Calculated properties

crystal  space group  system  theory  net spin moment [μB/atom]
Nb$_2$Fe  I4/mmm, No. 139  (100)-oriented surface, film 4.7 angstroms in thickness  hybrid DFT (HSE06)  0.7